Calculated properties

DFT-HSE06 gives ZnSbP [P3m1] (on the lattice of HgSbP) a calculated E_gap of 0.00 eV. AM05 predicts that tetragonal MgYZr2C [P4/mmm] has a volume per atom of 20.4 Å³/atom. DFT-PBEsol gives tetragonal Li6S2Se [I4/mmm] a volume per atom of 16.2 Å³/atom. DFT-PBEsol gives tetragonal perovskite PbTiO3 (remark: doubtful: it relaxed to a cell whose proportions differ from the given one's by over 8%) a calculated Eg^dir of 2.367 eV. HSE12s predicts that RbCrSe2 [R3m] has a total magnetic moment per atom of 0.75 Bohr magnetons per atom. DFT-PBEsol gives rhombohedral In2Ga3AsSb4 [R3m] a heat of formation of -0.11 eV/atom. HISS predicts that monoclinic CuHg2AlTe4 [Cm] has a calculated E_gap of 1.14 eV. optPBE-vdW gives cubic CrMn2Ni [Fm-3m] (+3.6% biaxial strain in the (001) plane, other dimensions held) (remark: doubtful; without LO-TO splitting) a highest Γ-point phonon frequency of 222 cm-1.